## a-InGaZnO₄ (cooling rate 270 K/ps), O atom (neighbours Ga at 1.79 Å (which has 4 O), Ga at 1.82 Å (4 O), In at 2.55 Å (4 O); 2.3 Å from the defect) at an O vacancy (charge 0; the missing O was bonded to 2 In and 1 Ga; nearest metals In at 1.0 Å, In at 2.2 Å, Ga at 2.9 Å, Ga at 3.4 Å and Zn at 3.7 Å)
HSE06 on r²SCAN geometries results
remark: such values missed their lab check; a learned potential made the glass; the structure isn't a minimum in HSE06
¹⁷O C_Q: -6.23 MHz
asymmetry η_Q of the quadrupole coupling tensor: 0.54